Simulation summary

HSE06 on r2SCAN geometries run on a-InZnO (In:Zn = 2:1), In atom (neighbours O at 2.17, 2.18, 2.20, 2.24 and 2.27 Å; H at 1.84 Å; nearest metal In at 3.22 Å; 1.84 Å from the defect) at interstitial H (charge -1; as H on metal; nearest metals In at 1.8 Å, In at 2.0 Å, Zn at 2.9 Å, Zn at 3.1 Å and In at 3.4 Å) (remark: such values missed their lab check, which had only other elements; a learned potential made the glass; usually not the lowest form at this charge) finished: ¹¹⁵In nuclear quadrupole coupling constant (C_Q) = 158 MHz, EFG asymmetry parameter η = 0.74
LAK on r2SCAN geometries run on a-InGaO (In:Ga = 2:1), In atom (bonded to 6 O at 2.08 to 2.42 Å), defect-free, quenched sample 8 (remark: such values missed their lab check, which had only other elements; a learned potential made the glass) finished: ¹¹⁵In nuclear quadrupole coupling constant (C_Q) = 292 MHz
HSE06 on r2SCAN geometries run on amorphous In2O3, In atom (bonded to 6 O; 3.42 Å from the defect) at interstitial H (charge +1; as a hydroxyl; nearest metals In at 2.6 Å, In at 2.7 Å, In at 3.1 Å, In at 3.3 Å and In at 3.4 Å) (remark: such values missed their lab check, which had only other elements; a learned potential made the glass; includes a lasting rearrangement of the glass) finished: ¹¹⁵In nuclear quadrupole coupling constant (C_Q) = 136 MHz
HSE06 on r2SCAN geometries run on amorphous mixed oxide of indium, gallium and zinc in the atomic proportions 2:3:1, In atom (bonded to 5 O and 1 H; to 6 O without the defect; 1.92 Å from the defect) at interstitial H (charge -1; as H on metal; nearest metals In at 1.9 Å, In at 1.9 Å, In at 2.8 Å, Ga at 3.0 Å and Ga at 3.1 Å) (remark: such values missed their lab check, which had only other elements; a learned potential made the glass; usually not the lowest form at this charge; includes a lasting rearrangement of the glass) finished: ¹¹⁵In nuclear quadrupole coupling constant (C_Q) = 264 MHz
LAK on r2SCAN geometries run on amorphous In-Zn oxide (In:Zn = 5:1), In atom (bonded to 6 O; 2.69 Å from the defect) at an O vacancy with one H 4.1 Å away (charge +1; as H on metal; the missing O was bonded to 4 In; the metals nearest to the vacant site are In at 2.2 Å, In at 2.3 Å, In at 2.5 Å, In at 2.7 Å and Zn at 2.9 Å) (remark: such values missed their lab check, which had only other elements; a learned potential made the glass; the sign means little, as η is near 1) finished: ¹¹⁵In nuclear quadrupole coupling constant (C_Q) = 119 MHz
r2SCAN meta-GGA run on amorphous mixed oxide of indium, gallium and zinc in the atomic proportions 5:1:6, In atom (bonded to 5 O; 3.58 Å from the defect) at interstitial H (charge -1; as a hydroxyl; nearest metals Zn at 2.5 Å, Zn at 2.6 Å, Ga at 2.6 Å, Zn at 2.7 Å and Zn at 3.0 Å) (remark: such values missed their lab check, which had only other elements; a learned potential made the glass; it may ionize in a larger cell; metals trap two of the electrons, and in HSE06 such forms are almost never as stable as charge +1; includes a lasting rearrangement of the glass) finished: ¹¹⁵In nuclear quadrupole coupling constant (C_Q) = 173 MHz, EFG asymmetry parameter η = 0.63
r2SCAN meta-GGA run on amorphous mixed oxide of indium, gallium and zinc in the atomic proportions 4:1:1, In atom (neighbours O at 2.14, 2.14, 2.15, 2.19 and 2.22 Å; H at 2.06 Å; nearest metal In at 3.19 Å; 2.06 Å from the defect) at an O vacancy holding one H (charge +1; as H on metal; the missing O was bonded to 3 In; nearest metals In at 2.1 Å, In at 2.2 Å, In at 2.2 Å, In at 3.0 Å and In at 3.5 Å) (remark: such values missed their lab check, which had only other elements; a learned potential made the glass) finished: ¹¹⁵In nuclear quadrupole coupling constant (C_Q) = 101 MHz, EFG asymmetry parameter η = 0.66
r2SCAN meta-GGA run on amorphous In-Ga-Zn oxide (In:Ga:Zn = 10:1:1), In atom (neighbours O at 2.09, 2.09, 2.12, 2.18, 2.32 and 2.35 Å; nearest metal Ga at 3.03 Å; 2.92 Å from the defect) at interstitial H (charge +1; as a hydroxyl; nearest metals In at 2.8 Å, In at 2.9 Å, In at 2.9 Å, In at 3.0 Å and In at 3.0 Å) (remark: such values missed their lab check, which had only other elements; a learned potential made the glass; includes a lasting rearrangement of the glass) finished: ¹¹⁵In nuclear quadrupole coupling constant (C_Q) = -136 MHz, EFG asymmetry parameter η = 0.77
LAK on r2SCAN geometries run on a-InGaO (In:Ga = 3:1), In atom (bonded to 6 O at 2.04 to 2.64 Å), defect-free, quenched sample 6 (remark: such values missed their lab check, which had only other elements; a learned potential made the glass) finished: ¹¹⁵In nuclear quadrupole coupling constant (C_Q) = 226 MHz
HSE06 on r2SCAN geometries run on amorphous InGaZnO4, In atom (bonded to 5 O; 2.80 Å from the defect) at an O vacancy with one H 2.7 Å away (charge -1; as H on metal; the missing O was bonded to 1 In and 2 Zn; the metals nearest to the vacant site are Zn at 1.2 Å, Zn at 1.8 Å, In at 2.3 Å, Ga at 2.9 Å and Ga at 2.9 Å) (remark: such values missed their lab check, which had only other elements; a learned potential made the glass; metals trap two of the electrons, and in HSE06 such forms are almost never as stable as charge +1) finished: ¹¹⁵In nuclear quadrupole coupling constant (C_Q) = 251 MHz
HSE06 on r2SCAN geometries run on amorphous mixed oxide of indium, gallium and zinc in the atomic proportions 2:1:3, In atom (bonded to 5 O; 2.72 Å from the defect) at an O vacancy holding two H (charge +2; as one H on metal and a hydroxyl; the missing O was bonded to 1 Ga and 3 Zn; nearest metals Zn at 1.9 Å, Zn at 2.0 Å, Zn at 2.3 Å, Ga at 3.1 Å and Zn at 3.4 Å) (remark: such values missed their lab check, which had only other elements; a learned potential made the glass) finished: ¹¹⁵In nuclear quadrupole coupling constant (C_Q) = 250 MHz
HSE06 on r2SCAN geometries run on amorphous mixed oxide of indium, gallium and zinc in the atomic proportions 3:1:1, In atom (bonded to 5 O; to 6 O without the defect; 2.56 Å from the defect) at an O vacancy holding two H (charge 0; as two H on metals; the missing O was bonded to 4 In; nearest metals In at 2.1 Å, In at 2.2 Å, In at 2.4 Å, In at 2.6 Å and In at 3.8 Å) (remark: such values missed their lab check, which had only other elements; a learned potential made the glass; the structure isn't a minimum in HSE06) finished: ¹¹⁵In nuclear quadrupole coupling constant (C_Q) = -205 MHz